crystal & symmetry & case & theory & remark & result \\
\hline
TiRhAs & F-43m & - & DFT-r2SCAN & - & hole eff. mass (directional harmonic avg.) 0.543 m₀; shear modulus (VRH average) 60.54 GPa; Hill-averaged Young's modulus 162.4 GPa; c11 227.8 GPa; c12 141.4 GPa \\
HfV2Rh9 & P-3m1 & -0.8% biaxial strain in the (0001) plane & DFT-r2SCAN & - & a-axis lattice constant 5.365 angstrom; unit cell dimension c 6.643 angstrom; volumetric mass density 12.10 g/cc; average nearest-neighbor distance 2.654 angstrom; minimum distance from V to its nearest neighbors 2.665 angstrom; distance from vanadium to the furthest atom in its first coordination sphere 2.684 angstrom \\
Ge5 S5 Sn1 Te1 & P3m1 & - & DFT-HSE06 & doubtful: it relaxed to a cell whose proportions differ from the given one's by over 8% & calculated electronic band gap 0.00 eV \\
Bi2 Cs1 Mg4 Sb1 & P4/mmm & - & DFT-HSE06 & - & calculated electronic band gap 1.31 eV \\
Pd2 Rb4 S3 Se1 & Cm & - & DFT-r2SCAN & - & volumetric mass density 4.444 g/cc; average nearest-neighbor distance 2.799 angstrom; a-axis lattice constant 8.313 angstrom; b-axis length 9.925 angstrom; unit cell dimension c 7.380 angstrom; lattice parameter β (conventional cell) 116.4 deg \\
Cd2 S1 Te2 Zn1 & C222 & - & PET-OMat-S (machine-learned potential) & - & ΔH_f -0.40 eV atom⁻¹ \\
Hg1 S1 Te1 Zn1 & I2₁2₁2₁ & - & DFT (LDA) & doubtful: the gap is so narrow that the bands may be crossed or inverted & calculated electronic band gap 0.08 eV \\
Ge1 Si3 Ti1 V1 & C2 & - & DFT-HSE06 & - & calculated electronic band gap 0.00 eV \\